Computed values

Q: What does r2SCAN+rVV10 give for the reaction Hf(NMe2)4 → C8H23HfN4* + H* (by C-H scission; Hf(NMe2)4 = tetrakis(dimethylamido)hafnium) at a full inhibitor layer of 1-hexene (bound by BuCHCH2 → C6H11* + ½ H2; 3.4 per nm²) on clean (110) surface of tungsten (lateral cell area: 1.48 nm²) (remark: the inhibitors move aside, over an unknown barrier)?
A: The reacting C-H distance at the transition state is 1.63 Å, the reacting H-W distance at the transition state is 2.63 Å and the reacting C-W distance at the transition state is 2.37 Å.

Q: What does r2SCAN+rVV10 give for the reaction Ru(EtCp)2 → C14H17Ru* + H* (by C-H scission; Ru(EtCp)2 = bis(ethylcyclopentadienyl)ruthenium) at a full inhibitor layer of benzenethiol (bound by PhSH → C6H5S* + ½ H2; 1.9 per nm²), less one molecule per cell, on bare Ru(0001) (1.57 nm² cell) (remark: an unconfirmed saddle; the inhibitors move aside, over an unknown barrier)?
A: The reacting C-H distance at the transition state is 1.43 Å, the reacting H-Ru distance at the transition state is 1.71 Å and the reacting C-Ru distance at the transition state is 2.10 Å.

Q: What does r2SCAN+rVV10 give for the reaction Ru(EtCp)2 → C14H17Ru* + H* (by C-H scission; Ru(EtCp)2 = bis(ethylcyclopentadienyl)ruthenium) at a full inhibitor layer of butyltrihydroxysilane (bound by Si(nBu)(OH)3 → SiC4H11O3* + ½ H2; 5.4 per nm²), less one molecule per cell, on bare Cu(111) (1.48 nm² cell) (remark: an unconfirmed saddle; the inhibitors move aside, over an unknown barrier; the reference layer relaxed to a lower form)?
A: The reacting C-H distance at the transition state is 1.92 Å, the reacting H-Cu distance at the transition state is 1.63 Å and the reacting C-Cu distance at the transition state is 2.18 Å.